Computed values

Q: What does rVV10 give for C32H22CuN8O4S4 (space group P1) (under 4 GPa)?
A: The maximum site-projected spin moment is 0.320 μ_B.